| formula | case | functional | remark | result |
|---|---|---|---|---|
| polar orthorhombic (Pca21) HfO2 with Er on 6.25% of the cation sites and compensating vacancies on 1.56% of the O sites | (111) film at 0% biaxial strain, one quasi-random Hf30Er2O63 cell | r2SCAN+rVV10 | - | effective coordination number (ECN) of Er 6.4; mean bond length of erbium atoms 2.245 Å; effective coordination number (ECN) of Hf 6.7; mean bond length of hafnium atoms 2.129 Å; effective coordination number (ECN) of O 3.4; mean bond length of oxygen atoms 2.133 Å |
| tetragonal P42/nmc Hf0.5Zr0.5O2 with Er substituting 6.25% of the cation sites and charge-compensating vacancies on 1.56% of the O sites | +2% biaxial strain relative to the polar phase's (111) plane, lowest-energy orientation for this phase, one Hf15Zr15Er2O63 SQS cell | r2SCAN+rVV10 | the tetragonal cell is distorted, and is tetragonal only on average | effective coordination number (ECN) of Er 7.3; mean bond length of erbium atoms 2.313 Å; effective coordination number (ECN) of Hf 6.3; mean bond length of hafnium atoms 2.126 Å; effective coordination number (ECN) of Zr 6.5; mean bond length of zirconium atoms 2.150 Å |
| LaErO3 with the perovskite structure | orthorhombic Pnma crystal, free of mechanical stress | r2SCAN+rVV10 | not checked against measurements | ECN of Er 6; maximum erbium offset with respect to its site in the ideal structure 0.00 Å; maximum oxygen offset with respect to its site in the ideal structure 0.79 Å |